Simulation summary

* (110) CsCl-type ErZn surface, 9.9 Å slab: PBEsol magnetic moment 1.24 μB/atom
* (100) TaIrO4 surface [C2/m], 11.9 Å slab: PBEsol surface energy 1.54 J/m2
* (001) CuZn2P2O8 surface [P-1], 18.4 Å slab: vdW-DF-C09 calculated band gap 0.00 eV
* (010) Bi4S5Se surface [C2/m], 8.1 Å slab: LDA ionization potential 5.56 eV